Calculated properties

Formula; Symmetry; System; Method; Remark; Result
Ru; P63/mmc; cleavage through a sheet of S on Ru sites in the (0001) plane, 3.95 S per nm² or 1 per 4 primitive cells of the plane, neutral cell, cut between atomic planes 2.13 Å apart; r²SCAN+rVV10 on r²SCAN geometries; the same calculation in r2SCAN missed its lab check; "segregation energy per S atom from the bulk to the relaxed fracture surface (negative for an embrittler) -2.46 eV; relative change in relaxed work of separation with respect to the pure crystal -23.8 %"
elemental silicon; Fd-3m, No. 227; cleavage through a sheet of S on Si sites in the (111) plane, S areal density 1.95 nm⁻², i.e. 1 per 4 in-plane primitive cells, uncharged cell, interlayer spacing 2.36 Å at the cut; HSE06 on r²SCAN geometries; "not checked against measurements; may depend on the slab's thickness; less certain, as the guest may lift the face's reconstruction"; "segregation energy per S atom from the bulk to the relaxed fracture surface (negative for an embrittler) -2.01 eV; relative change in relaxed work of separation with respect to the pure crystal -20.6 %; energy per unit cross-sectional area to cleave into two relaxed surfaces 2.43 J/m²"